First-principles data

An O atom (bonded to 1 In and 2 Ga; 3.58 Å from the defect) at an O vacancy (charge +2; the missing O was bonded to 1 In, 1 Ga and 2 Zn; nearest metals Ga at 2.0 Å, Zn at 2.1 Å, Zn at 2.2 Å, In at 2.4 Å and Ga at 3.5 Å) in InGaZnO4 (amorphous) was studied in HSE06 on r²SCAN geometries (remark: such values missed their lab check; a learned potential made the glass), where its C_Q (e²qQ/h) of ¹⁷O equals 5.35 MHz.